We ran hybrid DFT (HSE06) on N on O's site next to Ti on In's site in bixbyite In2O3 (Ia-3) (in its lowest form at each charge) (remark: not checked against measurements) and found that its defect relaxation volume in charge state +2 at E$_{F}$ = E$_{VBM}$ is -2.7 Å³, its V$_{rel}$ (q = +2, E$_{F}$ = CBM) is 9.1 Å³, its minimum dE_f/dε over defect orientations for biaxial tensile strain in the (001) plane, q = +2, E$_{F}$ at the VBM is -10 meV/%, its biaxial strain coefficient of the defect formation energy ((001) plane, tensile positive), highest value over all orientations, charge state +2, Fermi energy at the valence-band edge is 77 meV/%, its strain derivative of the defect formation energy for uniaxial stress along [110] (tensile strain positive), charge state +2, E$_{F}$ at the VBM, minimum over defect orientations is -20 meV/% and its strain coefficient of the formation energy (tension positive) for uniaxial loading along [110] with free lateral relaxation, most positive over orientations, charge +2, Fermi level at E$_{V}$ is 47 meV/%.
When the S–Al complex (S$_{C}$–Al$_{C}$) in C (Fd$\bar{3}$m) (ground-state configuration in each charge state) is calculated with DFT (r2SCAN), the relaxation volume in charge state 0 is 18.4 Å³, the lower bound over defect orientations of the formation energy change per unit tensile biaxial strain in the (001) plane, defect charge 0 is -1075 meV/%, the largest (most positive or least negative) strain derivative of the formation energy among defect orientations, (001) biaxial tension, q = 0 is -848 meV/%, the lowest slope of formation energy vs. tensile strain among defect orientations, uniaxial stress along [110], charge 0 is -704 meV/% and the strain derivative of the defect formation energy for uniaxial stress along [110] (tensile strain positive), charge state 0, maximum over defect orientations is -357 meV/%.
We ran hybrid DFT (HSE06) on the H–Sr complex (H$_{i}$–Sr$_{La}$) in rhombohedral LaAlO$_{3}$ (ground-state configuration in each charge state) (remark: rough, as the host's stress is far from linear; the pair may not be bound; not checked against measurements) and found that its defect relaxation volume in charge state -2 at E$_{F}$ = E$_{VBM}$ is 7.1 Å³, its V$_{rel}$ (q = -2, E$_{F}$ = CBM) is 10.1 Å³, its strain derivative of the defect formation energy, dE_f/dε, for biaxial tension in the (001) plane, q = -2, E$_{F}$ at the VBM is -43 meV/%, its strain derivative of the defect formation energy for uniaxial stress along [100] (tensile strain positive), charge state -2, E$_{F}$ at the VBM, minimum over defect orientations is -155 meV/% and its strain coefficient of the formation energy (tension positive) for uniaxial loading along [100] with free lateral relaxation, most positive over orientations, charge -2, Fermi level at E$_{V}$ is 80 meV/%.
We ran DD-r²SCAN on the Fe–Ca complex (Fe$_{Ga}$–Ca$_{Ga}$) in β-Ga$_{2}$O$_{3}$ (C2/m) (ground-state configuration in each charge state) (remark: not checked against measurements) and found that its defect relaxation volume in charge state -1 at E$_{F}$ = E$_{VBM}$ is 14.5 Å³ and its V$_{rel}$ (q = -1, E$_{F}$ = CBM) is 7.4 Å³.
When Zn on Al's site next to interstitial H in alpha-Al2O3 (R-3c) (in its lowest form at each charge) is calculated with HSEsol (remark: not checked against measurements), the defect relaxation volume in charge state +1 at E$_{F}$ = E$_{VBM}$ is 8.2 Å³ and the V$_{rel}$ (q = +1, E$_{F}$ = CBM) is 16.1 Å³.
We ran DFT (r2SCAN) on one Ar atom captured by the N monovacancy in WN (Pm$\bar{3}$m) (Ar with 4 W and 8 N neighbors) (remark: rough, from a coarse k-mesh) and found that its defect relaxation volume is 13.4 Å³.
When interstitial Be in zinc-blende InP (F-43m) (in the lowest form on its migration path) is calculated with DFT (PBEsol) (remark: a rival form or path lies close; the same calculation in r2SCAN missed its lab check), the defect relaxation volume in charge state +2 at E$_{F}$ = E$_{VBM}$ is 11.4 Å³ and the V$_{rel}$ (q = +2, E$_{F}$ = CBM) is 37.1 Å³.
When interstitial Ni (Ni$_{i}$) in GaP (at the lowest point of the migration energy curve) is calculated with DFT (PBEsol) (remark: not checked against measurements), the relaxation volume in charge state 0 is 5.1 Å³.
When the Be–B complex (Be$_{Ga}$–B$_{Ga}$) in GaN (ground-state configuration in each charge state) is calculated with DD-r²SCAN (remark: not checked against measurements), the relaxation volume in charge state 0 is -15.5 Å³, the biaxial strain coefficient of the formation energy, (001) plane, tensile strain positive, charge state q = 0 is 382 meV/%, the lowest slope of formation energy vs. tensile strain among defect orientations, uniaxial stress along [100], charge 0 is 126 meV/% and the strain derivative of the defect formation energy for uniaxial stress along [100] (tensile strain positive), charge state 0, maximum over defect orientations is 133 meV/%.
We ran DFT (r2SCAN) on the Mg–B complex (Mg$_{Si}$–B$_{C}$) in 4H-SiC (P6$_{3}$mc) (ground-state configuration in each charge state) (remark: not checked against measurements) and found that its defect relaxation volume in charge state -1 at E$_{F}$ = E$_{VBM}$ is 11.5 Å³, its V$_{rel}$ (q = -1, E$_{F}$ = CBM) is 11.1 Å³, its strain derivative of the defect formation energy, dE_f/dε, for biaxial tension in the (001) plane, q = -1, E$_{F}$ at the VBM is -214 meV/%, its strain derivative of the defect formation energy for uniaxial stress along [100] (tensile strain positive), charge state -1, E$_{F}$ at the VBM, minimum over defect orientations is -162 meV/% and its strain coefficient of the formation energy (tension positive) for uniaxial loading along [100] with free lateral relaxation, most positive over orientations, charge -1, Fermi level at E$_{V}$ is -47 meV/%.
We ran DFT (r2SCAN) on the N–N complex (N$_{O}$–N$_{O}$) in ordered Hf$_{0.5}$Zr$_{0.5}$O$_{2}$ (Pc) (alloy with ordered site occupancies, energetically preferred defect structure taken separately for each charge) (remark: the spin is unsure; not checked against measurements) and found that its defect relaxation volume in charge state +2 at E$_{F}$ = E$_{VBM}$ is 7.9 Å³, its V$_{rel}$ (q = +2, E$_{F}$ = CBM) is 12.0 Å³, its strain derivative of the defect formation energy, dE_f/dε, for biaxial tension in the (001) plane, q = +2, E$_{F}$ at the VBM is -112 meV/% and its formation energy change per unit tensile strain under [100] uniaxial stress, q = +2, E$_{F}$ at the valence band maximum is -31 meV/%.
When interstitial B in NbAl3 (I4/mmm) (most stable site, B next to 4 Al and 2 Nb) is calculated with DFT (r2SCAN) (remark: rough, from a coarse k-mesh), the defect relaxation volume is 11.4 Å³.
When N on O's site next to Zn on Sn's site in rutile SnO2 (P42/mnm) (in its lowest form at each charge) is calculated with hybrid DFT (HSE06) (remark: not checked against measurements), the relaxation volume in charge state 0 is 3.6 Å³.
We ran DFT (r2SCAN) on the C–Al complex (C$_{O}$–Al$_{Zr}$) in monoclinic ZrO$_{2}$ (ground-state configuration in each charge state) (remark: not checked against measurements) and found that its defect relaxation volume in charge state +2 at E$_{F}$ = E$_{VBM}$ is 0.6 Å³ and its V$_{rel}$ (q = +2, E$_{F}$ = CBM) is 0.9 Å³.
We ran DFT (r2SCAN) on the Ga–C complex (Ga$_{As}$–C$_{As}$) in GaAs (ground-state configuration in each charge state) (remark: the spin is unsure) and found that its defect relaxation volume in charge state +1 at E$_{F}$ = E$_{VBM}$ is -19.9 Å³, its V$_{rel}$ (q = +1, E$_{F}$ = CBM) is -2.2 Å³, its minimum dE_f/dε over defect orientations for biaxial tensile strain in the (001) plane, q = +1, E$_{F}$ at the VBM is 67 meV/%, its biaxial strain coefficient of the defect formation energy ((001) plane, tensile positive), highest value over all orientations, charge state +1, Fermi energy at the valence-band edge is 122 meV/%, its strain derivative of the defect formation energy for uniaxial stress along [110] (tensile strain positive), charge state +1, E$_{F}$ at the VBM, minimum over defect orientations is -19 meV/% and its strain coefficient of the formation energy (tension positive) for uniaxial loading along [110] with free lateral relaxation, most positive over orientations, charge +1, Fermi level at E$_{V}$ is 84 meV/%.
We ran DFT (r2SCAN) on the Se–Au complex (Se$_{Si}$–Au$_{Si}$) in Si (ground-state configuration in each charge state) and found that its relaxation volume in charge state 0 is 8.5 Å³, its lower bound over defect orientations of the formation energy change per unit tensile biaxial strain in the (001) plane, defect charge 0 is -109 meV/%, its largest (most positive or least negative) strain derivative of the formation energy among defect orientations, (001) biaxial tension, q = 0 is -44 meV/%, its lowest slope of formation energy vs. tensile strain among defect orientations, uniaxial stress along [110], charge 0 is -73 meV/% and its strain derivative of the defect formation energy for uniaxial stress along [110] (tensile strain positive), charge state 0, maximum over defect orientations is 7 meV/%.
We ran DFT (r2SCAN) on F at a vacancy of Ru near Ru on Al's site in Ru$_{2}$Al$_{3}$ (I4/mmm) (replacing one 2a Al atom) and found that its ΔV$_{rel}$, 245-site supercell is 5.2 Å³, its separation between the defect atom and its nearest Al neighbour is 1.81 Å and its Bader charge on the F point-defect atom is -1.09 e.
We ran hybrid DFT (HSE06) on the O–Al complex (O$_{i}$–Al$_{Y}$) in cubic Y$_{2}$O$_{3}$ (ground-state configuration in each charge state) (remark: not checked against measurements) and found that its relaxation volume in charge state 0 is -6.9 Å³, its lower bound over defect orientations of the formation energy change per unit tensile biaxial strain in the (001) plane, defect charge 0 is 40 meV/%, its largest (most positive or least negative) strain derivative of the formation energy among defect orientations, (001) biaxial tension, q = 0 is 80 meV/%, its lowest slope of formation energy vs. tensile strain among defect orientations, uniaxial stress along [110], charge 0 is -3 meV/% and its strain derivative of the defect formation energy for uniaxial stress along [110] (tensile strain positive), charge state 0, maximum over defect orientations is 53 meV/%.
We ran DFT (r2SCAN) on interstitial Sn (Sn$_{i}$) in cubic BAs (at the lowest point of the migration energy curve) (remark: not checked against measurements) and found that its relaxation volume in charge state 0 is 39.6 Å³.
When one Ar atom captured by the N monovacancy in TiAlN$_{2}$ (I4$_{1}$/amd) (Ar, neighbours: 3×Al, 3×Ti, 10×N) is calculated with DFT (r2SCAN) (remark: rough, from a coarse k-mesh), the defect relaxation volume is 14.3 Å³.
When the Ti–Ca complex (Ti$_{Al}$–Ca$_{Al}$) in AlN (ground-state configuration in each charge state) is calculated with hybrid DFT (HSE06) (remark: not checked against measurements), the defect relaxation volume in charge state +1 at E$_{F}$ = E$_{VBM}$ is 14.6 Å³, the V$_{rel}$ (q = +1, E$_{F}$ = CBM) is 21.6 Å³, the strain derivative of the defect formation energy, dE_f/dε, for biaxial tension in the (001) plane, q = +1, E$_{F}$ at the VBM is -249 meV/%, the strain derivative of the defect formation energy for uniaxial stress along [100] (tensile strain positive), charge state +1, E$_{F}$ at the VBM, minimum over defect orientations is -99 meV/% and the strain coefficient of the formation energy (tension positive) for uniaxial loading along [100] with free lateral relaxation, most positive over orientations, charge +1, Fermi level at E$_{V}$ is -82 meV/%.
When a Nb-on-Ge substitution (Nb$_{Ge}$) in argutite (GeO$_{2}$) (ground-state configuration in each charge state) is calculated with DFT (r2SCAN) (remark: not checked against measurements), the relaxation volume in charge state 0 is 8.3 Å³.
We ran hybrid DFT (HSE06) on the N–B complex (N$_{O}$–B$_{Si}$) in α-quartz SiO$_{2}$ (ground-state configuration in each charge state) (remark: the spin is unsure; not checked against measurements) and found that its relaxation volume in charge state 0 is -8.2 Å³.
When interstitial Be (Be$_{i}$) in Si$_{2}$N$_{2}$O (Cmc2$_{1}$) (at the lowest point of the migration energy curve) is calculated with hybrid DFT (HSE06) (remark: a rival form or path lies close; not checked against measurements), the defect relaxation volume in charge state +2 at E$_{F}$ = E$_{VBM}$ is -3.0 Å³ and the V$_{rel}$ (q = +2, E$_{F}$ = CBM) is 15.5 Å³.
We ran DFT (r2SCAN) on the Y–F complex (Y$_{Hf}$–F$_{O}$) in baddeleyite-type HfO$_{2}$ (ground-state configuration in each charge state) (remark: not checked against measurements) and found that its relaxation volume in charge state 0 is 6.8 Å³, its biaxial strain coefficient of the formation energy, (001) plane, tensile strain positive, charge state q = 0 is -113 meV/% and its dE_f/dε (uniaxial stress ∥ [100], tensile ε > 0, q = 0) is -46 meV/%.
When substitutional Hg (Hg$_{Ge}$) in Ge (ground-state configuration in each charge state) is calculated with DD-r²SCAN, the defect relaxation volume in charge state -1 at E$_{F}$ = E$_{VBM}$ is 10.5 Å³, the V$_{rel}$ (q = -1, E$_{F}$ = CBM) is 2.8 Å³, the strain derivative of the defect formation energy, dE_f/dε, for biaxial tension in the (001) plane, q = -1, E$_{F}$ at the VBM is -63 meV/%, the strain derivative of the defect formation energy for uniaxial stress along [110] (tensile strain positive), charge state -1, E$_{F}$ at the VBM, minimum over defect orientations is -57 meV/% and the strain coefficient of the formation energy (tension positive) for uniaxial loading along [110] with free lateral relaxation, most positive over orientations, charge -1, Fermi level at E$_{V}$ is -5 meV/%.
We ran DFT (PBEsol) on interstitial Si (Si$_{i}$) in BN (F$\bar{4}$3m) (at the lowest point of the migration energy curve) (remark: not checked against measurements) and found that its relaxation volume in charge state 0 is 17.7 Å³.
When interstitial Be in ZrSiO4 (I41/amd) (in the lowest form on its migration path) is calculated with DFT (PBEsol) (remark: not checked against measurements), the defect relaxation volume in charge state +2 at E$_{F}$ = E$_{VBM}$ is 3.7 Å³ and the V$_{rel}$ (q = +2, E$_{F}$ = CBM) is 12.0 Å³.
We ran DFT (r2SCAN) on one Ar atom captured by the Ir monovacancy in IrSi (Pnma) (Ar environment: 1 Ir + 5 Si, off-lattice host Si) (remark: rough, from a coarse k-mesh) and found that its defect relaxation volume is 12.4 Å³.
We ran DFT (r2SCAN) on a Fe-on-Hf substitution (Fe$_{Hf}$) in HfSiO$_{4}$ (I4$_{1}$/amd) (ground-state configuration in each charge state) (remark: not checked against measurements) and found that its defect relaxation volume in charge state -2 at E$_{F}$ = E$_{VBM}$ is 4.1 Å³ and its V$_{rel}$ (q = -2, E$_{F}$ = CBM) is -3.9 Å³.
When the vacancy–Mg complex (V$_{Ca}$–Mg$_{Ca}$) in CaF$_{2}$ (Fm$\bar{3}$m) (at the lowest point of the migration energy curve) is calculated with DFT (r2SCAN) (remark: an unsure charge correction; not checked against measurements), the defect relaxation volume in charge state -2 at E$_{F}$ = E$_{VBM}$ is 8.8 Å³ and the V$_{rel}$ (q = -2, E$_{F}$ = CBM) is -12.8 Å³.
We ran hybrid DFT (HSE06) on the Sc–B complex (Sc$_{Mg}$–B$_{Mg}$) in MgO (ground-state configuration in each charge state) (remark: not checked against measurements) and found that its relaxation volume in charge state 0 is 10.9 Å³, its lower bound over defect orientations of the formation energy change per unit tensile biaxial strain in the (001) plane, defect charge 0 is -199 meV/%, its largest (most positive or least negative) strain derivative of the formation energy among defect orientations, (001) biaxial tension, q = 0 is -75 meV/%, its lowest slope of formation energy vs. tensile strain among defect orientations, uniaxial stress along [110], charge 0 is -168 meV/% and its strain derivative of the defect formation energy for uniaxial stress along [110] (tensile strain positive), charge state 0, maximum over defect orientations is 18 meV/%.